{"compound": "Ga4As3Sb", "space_group": "Amm2", "method": "PBE", "average nearest-neighbour interatomic distance [Å]": 2.521, "a [Å]": 4.161, "cell parameter along the b axis [Å]": 8.328, "lattice parameter c [Å]": 11.77, "⟨d⟩ from the Ga site to its 4 NNs [Å]": 2.549}